## a-InGaZnO4 (low density, 4.75 g/cc), Zn atom (bonded to 4 O at 1.89 to 2.07 Å), defect-free, melt-quenched sample 4
LAK on r2SCAN geometries results
remark: such values missed their lab check; a learned potential made the glass
⁶⁷Zn quadrupole coupling C_Q (eQV_zz/h): -20.6 MHz